Simulation summary

* MgPt2Al (space group P4/mmm): RPA@r2SCAN heat of formation -0.99 eV per atom
* TlSe-type In0.5Ga0.5Te: vdW-DF-cx heat of formation -0.32 eV per atom
* Co2RhNi2Al5 (space group P4mm): PBEsol heat of formation -0.72 eV per atom
* Sc6CuTeSe (space group P-62m): HSE06 (remark: doubtful: it includes the strain energy of another functional's geometry) heat of formation -0.74 eV per atom